| formula | symmetry | theory | spin-spiral energy gain over the lowest collinear state [meV per magnetic atom] | spin-spiral rotation angle per unit length [° per nm] | angular deviation δθ from collinearity for the nearest twisted spin pair in the magnetic spiral [deg] | fraction of the spin-twist energy cost canceled by competing exchange interactions [%] |
|---|---|---|---|---|---|---|
| ThCoSn | P4/nmm, #129 | r2SCAN | 0.0 | 0 | 0.00 | 25 |